1. Sr2ZrTiO6 (space group I4/m), -2.25% uniaxial strain along [110]: r2SCAN lattice constant c 8.164 Å, density 5.330 g/cm³, mean distance to the nearest neighbour 2.096 Å, shortest distance from Ti to its first shell of neighbours 1.926 Å, longest distance from Ti to its first shell of neighbours 1.987 Å, mean transverse strain 0.474 %
2. NiAl (space group R-3m), -0.8% biaxial strain in the (0001) plane: PBE (remark: without LO-TO splitting) highest zone-center phonon frequency 343 cm⁻¹
3. Ag-Fe compound Ag₃Fe (space group #225): EAM (force field) volume 16 Å³ per atom
4. barium strontium zirconium oxide BaSrZr₂O₆ (space group #123): r2SCAN calculated band gap 3.8 eV
5. LiAgFe2O4 (space group Imma): PBE+U volume 11 Å³ per atom
6. 3R-MoS2 (space group R3m), -0.5% biaxial strain in the (0001) plane: HSE06@PBE calculated smallest direct gap 2.353 eV
7. K-Zn-Bi compound K₄ZnBi₂ (space group #20): PBE calculated smallest direct gap 0.453 eV
8. Mn-Fe-Pd-Ni compound MnFePd₃Ni₃ (space group #47), under 3 GPa: BLYP calculated band gap 0.0 eV